Computed values

With GGA-PBEsol, we obtain for Al_ad on Al-terminated C2/m CuAl(11-1) (top atoms shifted to the lowest form found in the cut's own cell, cell with β = 125°) (remark: the same calculation in r2SCAN missed its lab check on pure metals' adatoms; its lowest form is Al vacancy plus 2 × Al adatom; a lower form of the defect may exist; this form of the face wouldn't be stable in equilibrium; the path runs obliquely to this direction) a migration barrier (along [1-10]) of 0.72 eV, a migration barrier counted from the lowest metastable state on its path (along [1-10]) of 0.45 eV, a migration barrier (across [1-10]) of 0.72 eV and a migration barrier counted from the lowest metastable state on its path (across [1-10]) of 0.45 eV.
With r²SCAN, we obtain for diffusion of the interstitial Al along the Σ3 (112)[1-10] symmetric tilt grain boundary in rock-salt TiN (remark: not checked against measurements; a path might leave an antisite behind) a migration barrier (along [11-1]) of 5.58 eV, a migration barrier in the easiest direction minus the bulk's of 0.48 eV and a migration barrier in the easiest direction minus the bulk's, plus the segregation energy of -6.86 eV.
With RPBE, we obtain for the Al interstitial migrating along the Σ3 (111)[1-10] symmetric tilt boundary of a bicrystal of CsCl-type RhAl (remark: not checked against measurements) a migration barrier (along [1-10]) of 0.97 eV, a migration barrier (along [11-2]) of 0.97 eV, a migration barrier in the easiest direction minus the bulk's of 0.79 eV and a migration barrier in the easiest direction minus the bulk's, plus the segregation energy of -5.35 eV.
With optB86b-vdW on r2SCAN geometries, we obtain for Al migration by the vacancy mechanism in Mo2C in Pbcn (on Mo's site, paired with a vacancy of Mo, axes a < c < b) (remark: not checked against measurements; activation energies built on it missed their lab check) a migration barrier (along [101]) of 2.59 eV, a upper bound on the migration barrier (within the (010) plane) of 2.64 eV, a upper bound on the migration barrier (in all three dimensions) of 2.70 eV and a top of the highest hop in which the guest moves (above the lowest guest-vacancy pair) of 2.48 eV.
Calculations on Pt migration by the vacancy mechanism in fcc Ir in Fm-3m (path: the lowest for long-range travel, on Ir's site, paired with a vacancy of Ir) with r²SCAN yield a migration barrier of 2.70 eV.
Calculations on Al migration by the vacancy mechanism in TiTaN2 in I41/amd (an ordered alloy, on N's site, paired with a vacancy of N) with PBEsol on r2SCAN geometries (remark: not checked against measurements; activation energies built on it missed their lab check) yield a migration barrier (along [010]) of 1.92 eV, a upper bound on the migration barrier (in all three dimensions) of 1.96 eV and a top of the highest hop in which the guest moves (above the lowest guest-vacancy pair) of 1.00 eV.
With RPBE, we obtain for a single vacancy (v_Ru) in ruthenium (Ru) in No. 194 (remark: the same calculation in r2SCAN missed its lab check on diffusion in compounds, but not in pure metals) a migration barrier (in the basal plane) of 2.21 eV, an activation energy of diffusion, formation plus migration (in the basal plane) of 4.91 eV, a migration barrier (along c) of 2.21 eV and an activation energy of diffusion, formation plus migration (along c) of 4.91 eV.
Calculations on Rh vacancy in Rh in Fm-3m (in a larger cell of 256 sites) with GGA-PBEsol (remark: the same calculation in r2SCAN missed its lab check on diffusion in compounds, but not in pure metals) yield a migration barrier of 2.04 eV.